Zn$_{2}$TaN$_{3}$ in No. 36 | r2SCAN | average net Bader charge per Zn atom 1.14 e | average net Bader charge per Ta atom 2.49 e | average net Bader charge per N atom -1.59 e